Simulation summary

| Formula | Symmetry | Theory | Main component Vzz of the EFG tensor at Pt [×10²¹ V/m²] | EFG asymmetry parameter η at the Pt site |
|---|---|---|---|---|
| YSc2Pt2In3 | Amm2 | r2SCAN | 26.5 | 0.12 |